Calculated properties

Within r²SCAN+rVV10, an Ag2GeTeS2(121) slab (#44) is found to have a surface energy of 0.5 J/m².

The (10-11) surface of Hf3TaWSi3N (P-6c2) was studied in r2SCAN, where its surface energy equals 2.4 J/m².

an AlCuYLi(210) slab (#216) was studied in r2SCAN, where its surface energy equals 1.3 J/m².

Within r²SCAN+rVV10, an ordered In0.2Ga0.8As(102) slab (#4) is found to have a surface energy of 0.7 J/m².